Al2PAs [F-43m]; PET-MAD-S 1.6 (machine-learned potential); V/N: 22 Å³ per atom
VFeNiGe [F4̄3m, #216]; optB86b-vdW; electronic DOS in a window of about ±0.2 eV centered on the Fermi energy: 1.132 states/eV per atom; mean Fermi speed: 1.783 10⁵ m/s; spin polarisation of the electronic states near the Fermi level: -42.33 %; maximum local spin moment: 1.273 μ_B
Ba2MnFeO6 [P4/mmm], +1% biaxial strain in the (001) plane; PBEsol; V/N: 12 Å³ per atom
sodium lanthanum titanate [P4/mmm, #123], +2.4% uniaxial strain parallel to [010]; SevenNet-0 (machine-learned potential); V/N: 12 Å³ per atom